La2ThSnS6 (space group P21/m) | r2SCAN+rVV10 | calculated band gap: 0.51 eV
Li4Ni3Mn3O10 (space group P-1) | r2SCAN+rVV10 | calculated band gap: 1.05 eV
BaTe (barium telluride) (space group Pm-3m) | HSEsol | calculated band gap: 1.31 eV
KCdP (space group P-6m2) | DD-RSH-CAM with spin-orbit coupling | calculated band gap: 1.04 eV